Computed values

Fr2Mn2BrCl5 [Amm2]
functional: HSE
remark: not the ground state; without LO-TO splitting
highest-frequency Γ mode without LO–TO splitting: 266 cm-1

Sn4Se3Te [R-3m]
functional: r²SCAN
remark: without LO-TO splitting
highest-frequency Γ mode without LO–TO splitting: 152 cm-1

TaTi4Al5 [P4/mmm]
functional: SevenNet-0 (machine-learned potential)
remark: without LO-TO splitting
highest-frequency Γ mode without LO–TO splitting: 299 cm-1

Ba3MoO6 [C2/m]
functional: SevenNet-l3i5 (machine-learned potential)
remark: without LO-TO splitting
highest-frequency Γ mode without LO–TO splitting: 723 cm-1

MgMn4Sn [F-43m]
functional: GGA-PBEsol
remark: without LO-TO splitting
highest-frequency Γ mode without LO–TO splitting: 334 cm-1

Cd2ZnS3 [P6_3mc]
functional: r²SCAN
remark: without LO-TO splitting
highest-frequency Γ mode without LO–TO splitting: 334 cm-1

TiMoGe2Si2 [Amm2], +2% [001] uniaxial strain, lateral dimensions fixed
functional: GGA-PBEsol
remark: without LO-TO splitting
highest-frequency Γ mode without LO–TO splitting: 331 cm-1

V6Mo [R-3], +3% biaxial strain in the (0001) plane
functional: GGA-PBEsol
remark: without LO-TO splitting
highest-frequency Γ mode without LO–TO splitting: 249 cm-1

In3Al2P3As2 [R3m]
functional: PET-OMat-S+D3(BJ) (machine-learned potential)
remark: without LO-TO splitting
highest-frequency Γ mode without LO–TO splitting: 438 cm-1

Ba3Se2Te [P-3m1]
functional: GGA-PBEsol
remark: without LO-TO splitting
highest-frequency Γ mode without LO–TO splitting: 147 cm-1

CaSnO3 [R-3], -1% uniaxial strain along [11-20]
functional: CAM-B3LYP
remark: without LO-TO splitting
highest-frequency Γ mode without LO–TO splitting: 647 cm-1

LaYV2O8 [I-4m2], at 3 GPa
functional: r²SCAN
remark: without LO-TO splitting
highest-frequency Γ mode without LO–TO splitting: 925 cm-1

SrFe2C2 [I4/mmm]
functional: GGA-PBEsol
remark: without LO-TO splitting
highest-frequency Γ mode without LO–TO splitting: 624 cm-1

cubic manganese hexafluorozirconate [Fm-3m], -0.5% isotropic strain within the (001) plane
functional: PET-OMat-S (machine-learned potential)
remark: without LO-TO splitting
highest-frequency Γ mode without LO–TO splitting: 627 cm-1

LaCd2 [Fd-3m]
functional: PET-OMat-S (machine-learned potential)
remark: without LO-TO splitting
highest-frequency Γ mode without LO–TO splitting: 159 cm-1

LaPdSi [I4_1md], +2.25% [110] uniaxial strain, lateral dimensions fixed
functional: GGA-PBEsol
remark: without LO-TO splitting
highest-frequency Γ mode without LO–TO splitting: 311 cm-1